formula & symmetry & theory & result & observed \\
\hline
KAg2VBr6 & P1 & r²SCAN+U+rVV10 shifted to the HSE06 gap & long-wavelength refractive index 2.07; ε$_{∞}$ 4.27; 589 nm refractive index 2.07; long-wavelength birefringence 0.065; birefringence value (Δn) at λ = 589 nm 0.227; direct optical absorption onset E$_{onset}$ at 1 μm⁻¹ 1.78 eV & - \\
KAgSe & P63/mmc & r²SCAN+rVV10 shifted to the HSE06 gap & long-wavelength refractive index 2.48; ε$_{∞}$ 6.13; 589 nm refractive index 2.57; long-wavelength birefringence 0.602; birefringence value (Δn) at λ = 589 nm 0.612; direct optical absorption onset E$_{onset}$ at 1 μm⁻¹ 1.14 eV & - \\
C$_{14}$H$_{40}$Si$_{6}$ & P$\bar{1}$ & r²SCAN+rVV10 shifted to the HSE06 gap & long-wavelength refractive index 1.64; ε$_{∞}$ 2.71; 589 nm refractive index 1.66; long-wavelength birefringence 0.014; birefringence value (Δn) at λ = 589 nm 0.015; V$_{d}$ 48 & - \\
Ba$_{3}$PuO$_{6}$ & P2$_{1}$/c & r²SCAN shifted to the HSE06 gap & long-wavelength refractive index 1.99; ε$_{∞}$ 3.94; 589 nm refractive index 2.04; long-wavelength birefringence 0.025; birefringence value (Δn) at λ = 589 nm 0.030; V$_{d}$ 26 & - \\
Cu$_{2}$ZnO$_{4}$ & Fd$\bar{3}$m & r²SCAN shifted to the HSE06 gap & long-wavelength refractive index 2.67; ε$_{∞}$ 7.12; 589 nm refractive index 3.18; direct optical absorption onset E$_{onset}$ at 1 μm⁻¹ 2.40 eV; theoretical absorption onset relative to the band gap 0.79 eV; direct optical absorption onset E$_{onset}$ at 10 μm⁻¹ 2.52 eV & - \\
NaDyNiWO$_{6}$ & P2$_{1}$ & r²SCAN+U shifted to the HSE06 gap & long-wavelength refractive index 2.11; ε$_{∞}$ 4.45; 589 nm refractive index 2.17; long-wavelength birefringence 0.051; birefringence value (Δn) at λ = 589 nm 0.061; V$_{d}$ 25 & - \\
riotintoite (Al(SO$_{4}$)(OH)·3H$_{2}$O) & - & r²SCAN+rVV10 shifted to the HSE06 gap & long-wavelength refractive index 1.53; ε$_{∞}$ 2.34; 589 nm refractive index 1.54; long-wavelength birefringence 0.006; birefringence value (Δn) at λ = 589 nm 0.007; V$_{d}$ 93 & - \\
ThSiO4 & P21/c & r²SCAN shifted to the HSE06 gap & long-wavelength refractive index 1.86; ε$_{∞}$ 3.44; 589 nm refractive index 1.88; long-wavelength birefringence 0.014; birefringence value (Δn) at λ = 589 nm 0.014; V$_{d}$ 62 & refractive index 1.9 (huttonite (monazite type), single crystal, at 589 nm, mean index, natural mineral) \\